First-principles data

gas-phase ligand exchange Cu(P(CH3)3)(acac) + SiH3N(CH3)2 → Cu(N(CH3)2)(P(CH3)3) + SiH3OC(CH3)(CHC(CH3)(O)), acac: acetylacetonate by PBE0-D3(BJ)//ωB97X-D3(BJ) (remark: not checked against measurements) → enthalpy change of the reaction at 298 K 120.6 kJ mol⁻¹
the gas-phase ligand exchange SiHCl3 + BBr3 → SiBrCl3 + BHBr2 by r2SCAN-D4//ωB97X-D3(BJ) (remark: not checked against measurements) → enthalpy change of the reaction at 298 K -16.0 kJ mol⁻¹
gas-phase proton-transfer reaction Pt(CH3)2(CO)2 + N2H4 → Pt(NH2NH)(CH3)(CO)2 + CH4 by CCSD(T)//ωB97X-D3(BJ) (remark: the same calculation in ωB97M-V missed its lab check on transition metals' reaction enthalpies) → enthalpy change of the reaction at 298 K -25.3 kJ mol⁻¹
gas-phase proton-transfer reaction Al(CH3)ClI + HI → AlClI2 + CH4 by ωB97M-V//ωB97X-D3(BJ) → enthalpy change of the reaction at 298 K -125.9 kJ mol⁻¹, ΔG_rxn (100 °C, 1 bar) -115.0 kJ mol⁻¹, ΔG_rxn (200 °C, 1 bar) -111.9 kJ mol⁻¹, ΔG_rxn (300 °C, 1 bar) -108.6 kJ mol⁻¹, ΔG_rxn (400 °C, 1 bar) -105.1 kJ mol⁻¹
addition reaction CrO2Cl2 + HI → CrO(OH)Cl2I in the gas phase by PBE0-D3(BJ)//ωB97X-D3(BJ) (remark: not checked against measurements; hybrids probably favor this open-shell state too much) → enthalpy change of the reaction at 298 K -50.5 kJ mol⁻¹
gas-phase ligand-exchange reaction IrCl3 + SiH3N(CH3)2 → Ir(N(CH3)2)Cl2 + SiH3Cl by ωB97M-V//ωB97X-D3(BJ) (remark: not checked against measurements; strong spin-orbit coupling is left out) → enthalpy change of the reaction at 298 K -104.2 kJ mol⁻¹, ΔG_rxn (100 °C, 1 bar) -92.9 kJ mol⁻¹, ΔG_rxn (200 °C, 1 bar) -89.7 kJ mol⁻¹, ΔG_rxn (300 °C, 1 bar) -86.4 kJ mol⁻¹, ΔG_rxn (400 °C, 1 bar) -83.1 kJ mol⁻¹
the gas-phase oxidative addition Ru(CH2CHCHCH2)(CO)2 + SiH2Cl2 → RuH(CH2CHCHCH2)(SiHCl2)(CO)2 by PBE0-D3(BJ)//ωB97X-D3(BJ) (remark: the same calculation in ωB97M-V missed its lab check on transition metals' reaction enthalpies; a species has a lower, rearranged form; the bond is only partly broken in the product) → enthalpy change of the reaction at 298 K -136.6 kJ mol⁻¹
gas-phase proton-transfer reaction WClF5 + HCl → WCl2F4 + HF by PW6B95-D3(BJ)//ωB97X-D3(BJ) (remark: the same calculation in ωB97M-V missed its lab check on transition metals' reaction enthalpies) → enthalpy change of the reaction at 298 K 28.7 kJ mol⁻¹
gas-phase insertion Mo((CH3)3CN)2Cl2 + SiH2 → Mo((CH3)3CN)2(SiH2Cl)Cl by r2SCAN-D4//ωB97X-D3(BJ) (remark: the same calculation in ωB97M-V missed its lab check on transition metals' reaction enthalpies) → enthalpy change of the reaction at 298 K -237.0 kJ mol⁻¹
gas-phase insertion pathway from Pt(CH3)2(CO)2 + SiF2 to Pt(SiF2CH3)(CH3)(CO)2 by PW6B95-D3(BJ)//ωB97X-D3(BJ) (remark: the same calculation in ωB97M-V missed its lab check on transition metals' reaction enthalpies) → enthalpy change of the reaction at 298 K -238.5 kJ mol⁻¹
gas-phase silylation MoHCp(CO)3 + SiH4 → MoH(SiH3)(CO)3 + CpH by PW6B95-D3(BJ)//ωB97X-D3(BJ) (remark: not checked against measurements; a species has a lower, rearranged form; an atom bridges the metal and another atom in the product) → enthalpy change of the reaction at 298 K 240.6 kJ mol⁻¹
vapor-phase conversion of Pt(CH2CHCH2)2 into PtH(CH2CHCH2)2(CH3O) via CH3OH oxidative addition by ωB97M-V//ωB97X-D3(BJ) (remark: this method missed its lab check on transition metals' reaction enthalpies; a species has a lower, rearranged form) → enthalpy change of the reaction at 298 K 116.8 kJ mol⁻¹, ΔG_rxn (100 °C, 1 bar) 178.0 kJ mol⁻¹, ΔG_rxn (200 °C, 1 bar) 194.7 kJ mol⁻¹, ΔG_rxn (300 °C, 1 bar) 211.2 kJ mol⁻¹, ΔG_rxn (400 °C, 1 bar) 227.7 kJ mol⁻¹
gas-phase insertion pathway from CuCl + SiHCl to Cu(SiHCl2) by ωB97M-V//ωB97X-D3(BJ) (remark: this method missed its lab check on transition metals' reaction enthalpies) → enthalpy change of the reaction at 298 K -214.7 kJ mol⁻¹, ΔG_rxn (100 °C, 1 bar) -158.8 kJ mol⁻¹, ΔG_rxn (200 °C, 1 bar) -143.6 kJ mol⁻¹, ΔG_rxn (300 °C, 1 bar) -128.5 kJ mol⁻¹, ΔG_rxn (400 °C, 1 bar) -113.5 kJ mol⁻¹
reaction MoO2Cl2 + CH3C(O)OH → MoO2(CH3C(O)O)Cl + HCl in the gas phase by CCSD(T)//ωB97X-D3(BJ) (remark: the same calculation in ωB97M-V missed its lab check on transition metals' reaction enthalpies) → enthalpy change of the reaction at 298 K 0.1 kJ mol⁻¹
the gas-phase silylation MoO2F2 + Si2Cl6 → MoO2(SiCl3)F + SiCl3F by CCSD(T)//ωB97X-D3(BJ) (remark: not checked against measurements; a species has a lower, rearranged form) → enthalpy change of the reaction at 298 K -37.3 kJ mol⁻¹
gas-phase formation of Nb(CH3)F4 and In(CH3)2F from NbF5 and In(CH3)3 via ligand exchange by CCSD(T)//ωB97X-D3(BJ) (remark: not checked against measurements) → enthalpy change of the reaction at 298 K 39.8 kJ mol⁻¹
the gas-phase ligand exchange Pt(CH3)3Cp + GeH4 → PtH(CH3)2Cp + GeH3CH3 by PBE0-D3(BJ)//ωB97X-D3(BJ) (remark: not checked against measurements) → enthalpy change of the reaction at 298 K -42.7 kJ mol⁻¹
gas-phase formation of TaH(CH3)2Cl2 and GeH3CH3 from Ta(CH3)3Cl2 and GeH4 via ligand exchange by PW6B95-D3(BJ)//ωB97X-D3(BJ) (remark: not checked against measurements) → enthalpy change of the reaction at 298 K 10.0 kJ mol⁻¹
gas-phase proton-transfer reaction Ga(C2H5)3 + CH3SH → Ga(C2H5)2(CH3S) + C2H6 by PW6B95-D3(BJ)//ωB97X-D3(BJ) → enthalpy change of the reaction at 298 K -121.5 kJ mol⁻¹
gas-phase proton-transfer reaction Rh(OH)2F4 + H2O → Rh(OH)3F3 + HF by CCSD(T)//ωB97X-D3(BJ) (remark: the same calculation in ωB97M-V missed its lab check on transition metals' reaction enthalpies; a large T1 diagnostic) → enthalpy change of the reaction at 298 K -25.1 kJ mol⁻¹
the gas-phase insertion Ta(CH3)3Cl2 + SiF2 → Ta(SiF2CH3)(CH3)2Cl2 by ωB97M-V//ωB97X-D3(BJ) (remark: this method missed its lab check on transition metals' reaction enthalpies) → enthalpy change of the reaction at 298 K -131.7 kJ mol⁻¹, ΔG_rxn (100 °C, 1 bar) -70.6 kJ mol⁻¹, ΔG_rxn (200 °C, 1 bar) -54.2 kJ mol⁻¹, ΔG_rxn (300 °C, 1 bar) -38.0 kJ mol⁻¹, ΔG_rxn (400 °C, 1 bar) -22.0 kJ mol⁻¹
vapor-phase conversion of IrCl3 into IrH(OH)Cl3 via H2O oxidative addition by ωB97M-V//ωB97X-D3(BJ) (remark: this method missed its lab check on transition metals' reaction enthalpies; strong spin-orbit coupling is left out) → enthalpy change of the reaction at 298 K 10.3 kJ mol⁻¹, ΔG_rxn (100 °C, 1 bar) 66.1 kJ mol⁻¹, ΔG_rxn (200 °C, 1 bar) 80.7 kJ mol⁻¹, ΔG_rxn (300 °C, 1 bar) 95.0 kJ mol⁻¹, ΔG_rxn (400 °C, 1 bar) 109.0 kJ mol⁻¹
gas-phase proton-transfer reaction CrO2Cl2 + CH3OH → CrO2(CH3O)Cl + HCl by PBE0-D3(BJ)//ωB97X-D3(BJ) (remark: the same calculation in ωB97M-V missed its lab check on transition metals' reaction enthalpies) → enthalpy change of the reaction at 298 K -5.5 kJ mol⁻¹
the gas-phase abstraction Ru(CH2CHCH2)2(cod) + CH3 → Ru(cyclo[CH2CH2CHCHCH2CHCHCH])(CH2CHCH2)2 + CH4, cod: 1,5-cyclooctadiene by PW6B95-D3(BJ)//ωB97X-D3(BJ) (remark: the same calculation in ωB97M-V missed its lab check on transition metals' reaction enthalpies) → enthalpy change of the reaction at 298 K -46.3 kJ mol⁻¹